First-principles data

- K2ZnF4 [I4/mmm]: r²SCAN density 3.41 g/cm³, energy above competing phases -5 meV/atom, cohesive energy 3.83 eV/atom